Compound & Functional & Remark & Result \\
\hline
vacancy of Pd in free-standing monolayer PdSe2 (pentagonal) & rev-vdW-DF2 & not checked against measurements & formation energy when neutral (from fcc Pd) 1.88 eV; formation energy when neutral (Se-rich) 1.50 eV; formation energy when neutral (Pd-rich) 1.88 eV \\
substitutional Al on the Ga site in freestanding GaS monolayer & r²SCAN+rVV10 & not checked against measurements & formation energy when neutral (from fcc Al and solid Ga) -0.56 eV \\